Computed values

[DFT (LDA)] YCuZn12 in Fm-3c: bulk modulus = 115 GPa
[DFT-r2SCAN] AlV2N3 in R-3m: bulk modulus = 324 GPa
[DFT-HSE06] triclinic GePb2SnTe4 in P1: net moment = 0.00 μB/atom
[DFT-r2SCAN] orthorhombic AuGaMg(100) surface in Pnma: work function = 3.58 eV
[DFT-PBEsol] LaPd2Cd3 in P6/mmm, (21-30) surface: surface energy = 0.99 J/m2
[phonons alone in r²SCAN, at 300 K] rhombohedral B5Sc3Si in R32, spin-orbit: if heavy: phonon-limited resistivity at 300 K in r2SCAN, with any correction for spin-orbit coupling = 8.80 μΩ cm, mean free path of electrons at 300 K in r2SCAN, with any correction for spin-orbit coupling = 13.8 nm
[HSE06, on the structure from r²SCAN] monoclinic lithium metaborate: electronic permittivity in HSE06 = 2.46
[Boltzmann equation in PET-MAD, on a structure that the potential relaxed and DFT didn't] tetragonal lutetium arsenate (LuAsO4) in I4_1/amd, temperature: 300: share of the lattice thermal conductivity that is tunnelling between modes at 300 K by the Boltzmann equation in a learned potential = 2.95 %, share of the heat-carrying phonons' scattering that is by four-phonon collisions at 300 K by the Boltzmann equation in a learned potential = 5.1 %, free path beyond which half of the heat is carried at 300 K by the Boltzmann equation in a learned potential = 46.4 nm, lattice thermal conductivity along a at 300 K by the Boltzmann equation in a learned potential = 8.17 W/(m K), lattice thermal conductivity along b at 300 K by the Boltzmann equation in a learned potential = 8.17 W/(m K), lattice thermal conductivity along c at 300 K by the Boltzmann equation in a learned potential = 12.11 W/(m K)
[linear response in r²SCAN] Zr4Nb4Ni in Cmc21: electron-phonon coupling λ = 1.06
[DFT-r2SCAN] rhombohedral GeOTm(01-15) surface in R-3m (remark: 4f levels left out): ionization energy = 4.23 eV
[DFT-r2SCAN] rhombohedral Cm2Fe3Ge in R-3m: largest atomic moment = 6.98 μB, magnetisation = 0.00 T, size of the spin polarisation at Fermi level = 0.00 %, lead of parallel spins over the best other order = -189 meV per magnetic atom
[DFT-r2SCAN] hexagonal B4BeCHf3 in P-6m2: phonon-limited resistivity at 300 K = 6.7 μΩ cm